Simulation summary

PET-OMat-S+D3(BJ) (machine-learned potential) predicts that GeSiP2 in P3m1 (remark: without LO-TO splitting) has a highest phonon wavenumber at q = 0 (without LO–TO splitting) of 507 cm⁻¹. MACE-MPA-0 (machine-learned potential) predicts that VN (vanadium nitride) in Fm-3m (remark: without LO-TO splitting) has a highest phonon wavenumber at q = 0 (without LO–TO splitting) of 234 cm⁻¹. PET-OMAD-S+D3(BJ) (machine-learned potential) predicts that InPS4 in I-4 (remark: without LO-TO splitting) has a highest phonon wavenumber at q = 0 (without LO–TO splitting) of 546 cm⁻¹. PET-MAD-S 1.6+D3(BJ) (machine-learned potential) gives α2-Ti3Ga (uniaxial strain ε = -1.5% along [11-20]) (remark: without LO-TO splitting) a highest phonon wavenumber at q = 0 (without LO–TO splitting) of 298 cm⁻¹.